Simulation summary

Crystal & Symmetry & Theory & Result \\
\hline
KLaPo₂ & R3̄m, No. 166 & HSE06 & calculated smallest valence-to-conduction band separation at the same k-point 2.58 eV; calculated E_g (with SOC) 1.10 eV; calculated lowest direct bandgap including spin-orbit interaction 1.93 eV \\
cobalt platinum chromium oxide CoPtCrO₆ & C2/c, No. 15 & r²SCAN+U & 2p-projected electron count per O site in the occupied bands 4.8; band center ε_2p − E_F of occupied O states -3.82 eV \\
HfRuPtCu & Pmmm & r2SCAN & stiffness matrix element C44 125 GPa; stiffness matrix element C55 126 GPa; stiffness matrix element C66 120 GPa \\
LiAgSiF6 & P-31c & r2SCAN & E above hull 8 meV/atom; cohesion energy 4.51 eV/atom; calculated density 3.85 g/cc \\
intermetallic Mn₄Pt₁₅Zn & P4/mmm, No. 123 & r2SCAN & Zn-site V_zz 0.14 ×10²¹ V/m²; η_Q(Zn) 0.00; unsigned quadrupole coupling constant (QCC) of Zn 0.417 MHz; highest nuclear quadrupole resonance frequency of zinc 0.125 MHz \\
intermetallic PdCu₅Zn₄ & C2/m, No. 12 & r2SCAN & energy width ΔE of the hyperbolic window 0.00 eV; absorptive part ε_2 of the interband dielectric function averaged from 800 to 2500 nm 22 \\
magnesium iridium silicide MgIr₂Si & Fm3̄m, No. 225 & r2SCAN & absorption cross section per unit volume of a small sphere in water from 400 to 700 nm 14 μm²/μm³; absorption cross section per unit volume of a small sphere in water from 700 to 1350 nm 5.7 μm²/μm³ \\
Ba₃P₂O & Pbam, No. 55 & r²SCAN+rVV10 & bulk modulus divided by modulus of rigidity 1.91; longitudinal sound velocity 3.86 km s⁻¹; v_t 2.15 km s⁻¹; v_m 2.39 km s⁻¹; Debye characteristic temperature 239 K; minimum phonon thermal conductivity 0.51 W/m-K \\
CsHf₂(AsO₄)₃ & R3̄c, No. 167 & r2SCAN & Cs-site V_zz -11.7 ×10²¹ V/m²; η_Q(Cs) 0.00; unsigned quadrupole coupling constant (QCC) of Cs 0.970 MHz; highest nuclear quadrupole resonance frequency of cesium 0.208 MHz; Hf-site V_zz -6.48 ×10²¹ V/m²; η_Q(Hf) 0.00 \\
lithium orthotellurate & R3̄, No. 148 & r2SCAN & electron eff. mass (ab plane) 0.64 m0; c-axis electron effective mass 0.57 m0 \\
cesium rubidium lanthanum fluoride Cs₂RbLaF₆ & P2₁/c, No. 14 & r²SCAN shifted to the HSE06 gap & refractive index extrapolated to infinite wavelength 1.47; electronic dielectric constant 2.16; refractive index n (λ = 589 nm) 1.48; static electronic birefringence 0.003; 589 nm birefringence 0.003; Abbe number V_d 81 \\
Nb10Si6B & P-31m & r2SCAN & bulk modulus B_0 209 GPa \\